Calculated properties

[RPA@r2SCAN] Cu₃AgO₄ in Cmmm, #65: configurational energy (Fmmm ordering taken as zero) = 25.57 meV/atom
[DFT (LDA)] SrCa₃Ir₂Ag₂N₂ in Pmna, #53 (remark: doubtful: it includes the strain energy of another functional's geometry): configurational energy (Fmmm ordering taken as zero) = -4.581 meV/atom
[vdW-DF2] W2Ru2Cu3Ni in Cm (remark: doubtful: it includes the strain energy of another functional's geometry): configurational energy (Fmmm ordering taken as zero) = -2.696 meV/atom
[RPA@r2SCAN] V₂Pd in Cmmm, #65: configurational energy (Fmmm ordering taken as zero) = 80.61 meV/atom